Calculated properties

Compound	Symmetry	System	Method	Remark	Result
Zn(C₂H₅)₂F* + MoOF₃* → MoO(C₂H₅)F₃* + Zn(C₂H₅)F* on Mo(110)	-	-	RPBE//rev-vdW-DF2	this method puts whole depositions too far uphill; a bond is so stretched that an adsorbate may be little more than its pieces	reaction energy (each species adsorbed separately) 0.44 eV
the gas-phase reaction Nb(OEt)5 + NH3 → Nb(NH2)(OEt)4 + EtOH	-	-	PBE0-D3(BJ)	not checked against measurements	reaction enthalpy at 298 K 47.0 kJ/mol; reaction entropy at 298 K and 1 bar 25 J/(mol K)
the gas-phase dissociative ionization e⁻ + SiFBr → SiF⁺ + Br + 2 e⁻	-	-	ωB97M-V//ωB97X-D3(BJ)	not checked against measurements	thermochemical threshold energy at 0 K 11.09 eV
gaseous V(O)Me⁻	-	quartet, anion of: methyloxovanadium	r2SCAN-D4//ωB97X-D3(BJ)	the doublet is spin-contaminated, so the true gap may differ much	electronic energy of the doublet relative to the quartet 0.31 eV
MgO	-	interstitial H atom, charge 0, spin 1/2, about Td symmetry, nucleus: O with 1 H at 1.93 Å and 6 Mg at 2.06 to 2.19 Å, 1.93 Å from the atom with the most spin, mean of 4 alike	DD-PBE0 on HSE06 geometries	this charge is never the stable one	isotropic ¹⁷O hyperfine coupling a -88.3 MHz; axial ¹⁷O hyperfine coupling b (A∥ = a + 2b) -19.0 MHz; quadrupole coupling eQVzz/h of ¹⁷O -0.32 MHz; net spin on the atom (in its Voronoi cell) 0.111 electrons
Ir(CH₂CHCH₂)₂* → Ir(CH₂CHCH₂)(CH₂CCH₂)* + H* on Ir(211)	-	-	r2SCAN+rVV10//rev-vdW-DF2	this method puts whole depositions too far uphill	reaction energy (each species adsorbed separately) -0.50 eV
the gas-phase dissociative electron attachment e⁻ + ZnH(iPr) → Zn(iPr) + H⁻	-	-	ωB97M-V//ωB97X-D3(BJ)	not checked against measurements	thermochemical threshold energy at 0 K 2.51 eV
the gas-phase dissociative ionization e⁻ + InMe(OH) → In(OH) + CH3⁺ + 2 e⁻	-	-	ωB97M-V//ωB97X-D3(BJ)	not checked against measurements	thermochemical threshold energy at 0 K 10.40 eV
InP (F-43m) with Bi on 6.25% of the P sites (1.2×10²¹ cm⁻³)	-	periodic array of neutral dopants, at the undoped r2SCAN+rVV10 lattice, no spin-orbit coupling	r²SCAN	the same calculation in HSE06 missed its lab check	theoretical change in the band gap on doping (between the host-like band edges) -0.165 eV
α-quartz SiO₂	P3₂21	H–vacancy defect pair (Hᵢ–V_Si), charge -2, spin 1/2, about C1 symmetry, nucleus: O with 2 Si at 1.58 to 1.87 Å, 2.3 Å from the atom with the most spin	HSE06	-	isotropic ¹⁷O hyperfine coupling a -61.7 MHz; axial ¹⁷O hyperfine coupling b (A∥ = a + 2b) -12.2 MHz; quadrupole coupling eQVzz/h of ¹⁷O -5.75 MHz; field-gradient asymmetry η 0.19; net spin on the atom (in its Voronoi cell) 0.070 electrons; net s spin on the atom (in its PAW sphere) 0.008 electrons
C2/m β-Ga₂O₃ as a free-standing (100) film of 6 cation layers	-	indexed on a 12.2 × 3.0 × 5.8 Å cell, 2×1 cell, with 1 × (3 O replaced by 2 N) on each face per 35 Å² cell	one-shot HSE06 on r2SCAN+rVV10 orbitals and geometries	not checked against measurements; the k-mesh can miss a band edge	electron affinity (from the bulk band edge, mean of both faces) 4.81 eV
Ge	-	interstitial Li atom, q = +1	PBEsol	the host's gap nearly or wholly closes in this functional	on-site force constant of Li (in any direction) 2.7 eV/Å²